First-principles data

Q: What does r²SCAN+U give for the manganese tin oxide Mn$_{3}$SnO$_{8}$ (P6$_{3}$mc, hexagonal) (at T = 600 K)?
A: The frequency at 50% cumulative lattice thermal conductivity for 100 nm grains is 94 cm-1 and the frequency at 90% cumulative lattice thermal conductivity for 100 nm grains is 274 cm-1.

Q: What does r²SCAN+rVV10 give for the strontium yttrium silver telluride SrYAgTe$_{3}$ (P2$_{1}$/m, monoclinic) (at T = 300 K)?
A: The frequency at 50% cumulative lattice thermal conductivity for 100 nm grains is 44 cm-1 and the frequency at 90% cumulative lattice thermal conductivity for 100 nm grains is 108 cm-1.

Task: estimate the r2SCAN result for Cs$_{2}$Li$_{2}$GeO$_{4}$ (P$\bar{1}$, triclinic) (at T = 300 K).
Answer: frequency at 50% cumulative lattice thermal conductivity for 100 nm grains 37 cm-1 and frequency at 90% cumulative lattice thermal conductivity for 100 nm grains 297 cm-1

Task: estimate the r2SCAN result for PrB$_{2}$O$_{4}$Cl (P$\bar{1}$, triclinic) (at T = 300 K).
Answer: frequency at 50% cumulative lattice thermal conductivity for 100 nm grains 175 cm-1 and frequency at 90% cumulative lattice thermal conductivity for 100 nm grains 796 cm-1